First-principles data

## K<sub>3</sub>Cd<sub>2</sub>SbO<sub>6</sub> (C2/m)
full matrix elements in PBEsol, on HSE06's bands results
electron mobility from full matrix elements: 98 cm²/(V s)

## SnSe<sub>2</sub> (R-3m)
full matrix elements in PBEsol, on HSE06's bands results
electron mobility from full matrix elements: 140 cm²/(V s)

## 2H-SnS<sub>2</sub> (P-3m1)
full matrix elements in PBEsol, on HSE06's bands results
electron mobility from full matrix elements: 53 cm²/(V s)

## ZnGeO<sub>3</sub> ilmenite
full matrix elements in PBEsol, on HSE06's bands results
electron mobility from full matrix elements: 270 cm²/(V s)